Computed values

formula & symmetry & system & theory & remark & result \\
\hline
VW3N4 & Pmm2 & neutral interstitial C atom (C_i), 32-atom cell & AM05 & - & electronic DOS in a window of about ±0.4 eV centered on the Fermi energy 0.439 states/eV per atom \\
AgRh5Co6Al4 & Cm & - & HSEsol & - & electronic DOS in a window of about ±0.4 eV centered on the Fermi energy 0.219 states/eV per atom; spin polarization around the Fermi energy -13.32 %; largest on-site spin moment 2.362 μB \\
Sr3AlO & Pm-3m & neutral Sr vacancy, 40-atom cell & DFT-r2SCAN & - & electronic DOS in a window of about ±0.4 eV centered on the Fermi energy 0.693 states/eV per atom \\
CaRhGe3 & I4mm & Mg substituting for Ca, 1 in 5 & optB88-vdW & - & electronic DOS in a window of about ±0.4 eV centered on the Fermi energy 0.375 states/eV per atom \\
BaAuIn2Si & Fmm2 & - & WC & - & electronic DOS in a window of about ±0.4 eV centered on the Fermi energy 0.364 states/eV per atom \\
Hf6NO & R-3 & C replacing N (C_N), 1 in 4 & r²SCAN+SOC & - & electronic DOS in a window of about ±0.4 eV centered on the Fermi energy 0.512 states/eV per atom \\
Y5SiSe5 & P-1 & neutral interstitial Se (Se_i), 33-atom cell & DFT-PBEsol & doubtful: it relaxed to a cell whose proportions differ from the given one's by over 8% & electronic DOS in a window of about ±0.4 eV centered on the Fermi energy 0.254 states/eV per atom \\
Yb5Cu2Cd & Fmmm & Ta replacing Yb (Ta_Yb) (3-fold site), 1 in 20 & AM05 & doubtful & electronic DOS in a window of about ±0.4 eV centered on the Fermi energy 0.679 states/eV per atom \\
Ca3Mg2Ag & C2/m & - & r²SCAN-L & - & electronic DOS in a window of about ±0.4 eV centered on the Fermi energy 0.779 states/eV per atom \\
CuAl3 & I4/mmm & Hg replacing Al (Hg_Al) (site 1 of 2), 1 in 24 & optB86b-vdW & - & electronic DOS in a window of about ±0.4 eV centered on the Fermi energy 0.360 states/eV per atom \\
Ta3B4 & Immm & - & r²SCAN+SOC & - & electronic DOS in a window of about ±0.4 eV centered on the Fermi energy 0.261 states/eV per atom \\
LaYCu2 & Fm-3m & Co substituting for Cu, 1 in 16 & DFT-r2SCAN & - & electronic DOS in a window of about ±0.4 eV centered on the Fermi energy 0.754 states/eV per atom \\
Y3PbC & Pm-3m & Bi replacing Pb (Bi_Pb), 1 in 8 & MGGAC & - & electronic DOS in a window of about ±0.4 eV centered on the Fermi energy 0.448 states/eV per atom \\
D019 WIr3 & - & Cd replacing W (Cd_W), 1 in 6 & r²SCAN+rVV10 & - & electronic DOS in a window of about ±0.4 eV centered on the Fermi energy 0.429 states/eV per atom \\
La3CoBi & R-3m & Si replacing Bi (Si_Bi), 1 in 7 & DFT-HSE06 & - & electronic DOS in a window of about ±0.4 eV centered on the Fermi energy 0.704 states/eV per atom \\
K8Na3Tl13 & R-3m & - & HISS & - & electronic DOS in a window of about ±0.4 eV centered on the Fermi energy 0.366 states/eV per atom \\
Mg3Zn8Ga & Cm & - & r²SCAN+D3(BJ)-ATM & - & electronic DOS in a window of about ±0.4 eV centered on the Fermi energy 0.261 states/eV per atom \\
TaW2Mo2Si10 & I4/mmm & Sb replacing Si (Sb_Si) (next to 1 Mo, 5 Si and 4 W), 10% Sb & vdW-DF3-opt1 & - & electronic DOS in a window of about ±0.4 eV centered on the Fermi energy 0.258 states/eV per atom \\
ZrTiI5Br & Cm & - & rev-vdW-DF2 & - & electronic DOS in a window of about ±0.4 eV centered on the Fermi energy 0.531 states/eV per atom; spin polarization around the Fermi energy 48.13 %; energy relative to the composition-weighted average of Zr2I5Br and Ti2I5Br in their Amm2 forms -6.696 meV atom⁻¹ \\
Cu2InBi2Se2O4 & I4/mmm & Sn replacing In (Sn_In), 1 in 4 & HSEsol & - & electronic DOS in a window of about ±0.4 eV centered on the Fermi energy 0.174 states/eV per atom \\
In6GaTe4Se3 & Cm & neutral In-site vacancy (V_In) (site 3 of 6), 42-atom cell & MS-PBEl & - & electronic DOS in a window of about ±0.4 eV centered on the Fermi energy 0.351 states/eV per atom \\
Ca2Rh2In7Sn & Cm & far pair & DFT-PBEsol & - & electronic DOS in a window of about ±0.4 eV centered on the Fermi energy 0.287 states/eV per atom \\
BaLaTe2 & P4/mmm & - & HSE12 & - & electronic DOS in a window of about ±0.4 eV centered on the Fermi energy 0.354 states/eV per atom \\
C11b Cr2Al & - & Lu replacing Cr (Lu_Cr), 1 in 18 & rVV10 & - & electronic DOS in a window of about ±0.4 eV centered on the Fermi energy 0.848 states/eV per atom \\
La2Pd4P3 & C2 & - & DFT-PBEsol & - & electronic DOS in a window of about ±0.4 eV centered on the Fermi energy 0.261 states/eV per atom \\
HfTi2N & Cmmm & Si replacing Ti (Si_Ti), 1 in 18 & DFT-PBEsol & - & electronic DOS in a window of about ±0.4 eV centered on the Fermi energy 0.578 states/eV per atom \\
TiSi2 & C2/c & Hf substituting for Ti, 1 in 10 & r²SCAN+SOC & - & electronic DOS in a window of about ±0.4 eV centered on the Fermi energy 0.263 states/eV per atom \\
Mo4AgCuAl10 & Pmmm & neutral Cu antisite on the Mo site (Cu_Mo) (site 2 of 3), 32-atom cell & DFT-r2SCAN & - & electronic DOS in a window of about ±0.4 eV centered on the Fermi energy 0.264 states/eV per atom \\
Ti4WIn3 & P4/mmm & neutral In-on-W antisite, 32-atom cell & r²SCAN+SOC & - & electronic DOS in a window of about ±0.4 eV centered on the Fermi energy 0.704 states/eV per atom \\
Hf3Zr2C4N & R-3m & neutral C vacancy (next to 6 Hf), 30-atom cell & DFT-r2SCAN & - & electronic DOS in a window of about ±0.4 eV centered on the Fermi energy 0.198 states/eV per atom \\
RhIn5 & I4/mcm & - & DFT-r2SCAN & - & electronic DOS in a window of about ±0.4 eV centered on the Fermi energy 0.394 states/eV per atom \\
TaNb2Rh3 & P4/mmm & neutral Ta antisite on the Nb site (Ta_Nb), 24-atom cell & DFT-HSE06 & - & electronic DOS in a window of about ±0.4 eV centered on the Fermi energy 0.662 states/eV per atom \\